Calculated properties

W3MoSe8 (P-6m2)
functional: HSE06
calculated minimum direct band gap: 1.64 eV
calculated band gap in the presence of spin-orbit coupling: 1.34 eV

Hf3BN2 (Immm)
functional: r²SCAN
elongation of the equilibrium morphology: 1.01
flatness of the crystal's equilibrium form: 1.01
average surface energy γ_avg of the Wulff particle: 1.67 J m⁻²
E_form (5 nm NP): -1.379 eV/atom
equilibrium crystal shape (ECS) sphericity Ψ: 0.81

Ba2SiTe2Se2 (P21/m)
functional: r²SCAN+rVV10
formation enthalpy: -1.53 eV/atom

Zn4OS3 (P-43m)
functional: DD-r²SCANH with spin-orbit coupling
DD-r2SCANH minimum direct gap minus fundamental gap: 0.00 eV

HfZrS6 (Pm)
functional: r²SCAN+D4
G: 25 GPa
Young's modulus E: 62 GPa

Mg3TeO6 (R-3)
functional: r²SCAN+rVV10
average volume per atom: 10.9 Å3/atom

Mg2TiIr3 (Cmmm)
functional: r²SCAN
bulk modulus K: 186 GPa

Pd8Pt7TiF48 (R-3)
functional: r²SCAN0
formation enthalpy: -1.84 eV/atom

Na2Ag2Zn15 (R-3m)
functional: r²SCAN
magnetic moment: 0.00 μB/atom

Al2CS (Pna21)
functional: r²SCAN
average volume per atom: 15.2 Å3/atom

Ti4NbIn3 (112) surface (I4/mmm)
functional: r²SCAN
E_surf: 1.80 J m⁻²

PbUF6 (Fm-3m)
functional: r²SCAN+rVV10
formation enthalpy: -3.36 eV/atom

Bi2In4Se9 (P21/m)
functional: r²SCAN+rVV10
crystallographic density Dx: 6.47 g cm⁻³
energy relative to the most stable decomposition products: 1 meV/atom
cohesive energy of the solid: 3.26 eV/atom

Fe3Ni3B2 (P21)
functional: r²SCAN+rVV10
formation enthalpy: -0.17 eV/atom

Mn2Fe3Al3 (Cm), treated as non-magnetic
functional: r²SCAN
formation enthalpy: 0.26 eV/atom

LuBi(BO3)2 (R-3)
functional: HSE06
average volume per atom: 12.2 Å3/atom